Calculations on Ge1 La1 Rb1 S3 Se1 (P2$_{1}$, #4) with r²SCAN+rVV10 yield a formation enthalpy of -1.51 eV atom⁻¹.